First-principles data

[DFT (PBEsol)] AgNi₂Sn [P4/mmm, tetragonal]: Debye temperature (elastic) = 294.0 K
[DFT (PBEsol)] MgBeZn₂O₄ [I4̄2m, tetragonal]: Debye temperature (elastic) = 544.7 K